Calculated properties

optPBE-vdW gives Al2B6P2Sb5As (space group Cm) (remark: doubtful: it includes the strain energy of another functional's geometry) a ΔH_mix relative to AlB3PAs3 (Pm) and AlB3PSb3 (Pm) of -12.52 meV per atom.

HSE predicts that AlB3PSb2As (space group Pm) (remark: doubtful: it includes the strain energy of another functional's geometry) has a ΔH_mix relative to AlB3PAs3 (Pm) and AlB3PSb3 (Pm) of -59.45 meV per atom.